compound & space group & system & method & remark & workfunction [eV] \\
\hline
LaPtAl(001) & Pnma, orthorhombic & 11.7 Å slab & HSE06 & - & 2.77 \\
Pt5Cu(100) & C2/m, monoclinic & 17.4 Å slab & MS1 & - & 5.82 \\
ordered Zr0.8Ti0.2Zn(110) & P4/mmm, tetragonal & 4.6 Å slab & PBEsol & - & 4.16 \\
Pt6Cu5As(001) & Immm, orthorhombic & 11.8 Å slab & HSE06 & - & 5.05 \\
Sc8Te & P-62m & (10-10) surface, 14.5 Å film & HSE06 & doubtful: the differences between the cells may be largely numerical noise or rounding & 3.40 \\
TiNbMo2N4(11-20) & P-6m2, hexagonal & 5.7 Å slab & PBEsol & - & 3.67 \\
Rh3In(100) & Pmmn, orthorhombic & 4.5 Å slab & r2SCAN & - & 4.71 \\
ScNbGe(001) & I4/mmm, tetragonal & 14.8 Å slab & HSE12 & - & 2.83 \\
ScSb5Se6Te3 & - & Te-site As (site 3 of 3) in a sheet, substitution level 1/9 & PBEsol & doubtful & 4.91 \\
Na2Cu2CrTe4(010) & C2/m, monoclinic & 5.9 Å slab & LDA & - & 4.31 \\
YCoAl2 & Cmcm & (001) surface, 7.0 Å film & r2SCAN+rVV10+SOC & - & 4.05 \\
MnRhTe(110) & F-43m, cubic & 4.3 Å slab & r2SCAN & - & 4.31 \\
Pd5Ni(101) & P4/mmm, tetragonal & 5.3 Å slab & PBEsol+SOC & - & 5.06 \\
MoAl & Fd-3m & (110) surface, 8.7 Å film & r2SCAN & - & 4.64 \\
Y3PdZn2 & P4/mmm & (110) surface, 5.0 Å film & HSE06 & - & 3.20 \\
Ti2NbC2N(110) & I4mm, tetragonal & 13.0 Å slab & vdW-DF3-opt2 & - & 3.91 \\
Ti2NbSn(010) & Cmcm, orthorhombic & 9.6 Å slab & r2SCAN & - & 4.45 \\
Cu2Al5 & - & (101)-oriented slab, thickness ≈ 8 Å, Ni substituted for the outermost Cu & AM05 & - & 3.95 \\
Au3Ag2In2 & C2/m & (100) surface, 11.8 Å film & PBEsol & - & 4.38 \\
HfVS2Se2 & C2/m, monoclinic & freestanding sheet, 2-layer & r2SCAN+D3(BJ) & - & 6.05 \\
Ti6C2N & P42/mnm & (100) surface, 7.4 Å film & HSE06 & - & 2.89 \\
TiTaNbIr(110) & F-43m, cubic & 13.4 Å slab & PBEsol & - & 4.48 \\
Zr2TaFe(110) & P4mm, tetragonal & 4.4 Å slab & r2SCAN & - & 4.06 \\
ordered Ba0.5Ca0.5(100) & P4/nmm, tetragonal & 11.7 Å slab & HSE12s & - & 2.49 \\
CoPt2O6 & - & (10-10)-oriented slab, ~13 Å thick, indexed on the ordered crystal's axes, outermost O replaced by S & HSE06 & - & 6.21 \\
TaCoNi2 & - & (100)-oriented slab, thickness ≈ 7 Å, Fe substituted for the outermost Co & PBEsol & - & 4.59 \\
Fe4Pt4Ni(100) & I4/mmm, tetragonal & 4.0 Å slab & HSE06 & - & 4.35 \\
CrAl4 & - & (101)-oriented slab, ~12 Å thick ({215} of the parent tetragonal lattice), outermost Al replaced by Ga & r2SCAN & doubtful & 4.43 \\
AuCu5Sn6(11-20) & P-31m, trigonal & 7.2 Å slab & r2SCAN & - & 4.34 \\
Pt4Ni3Ga(100) & I4/mmm, tetragonal & 5.8 Å slab & PBEsol & - & 5.32 \\
uranium oxysulfide(100) & P4/nmm, tetragonal & 3.7 Å slab & PBEsol & doubtful & 4.35 \\
SrAg2In5 & - & (010) film, about 12 Å thick (on the ordered crystal's own axes) & HSE06 & - & 4.04 \\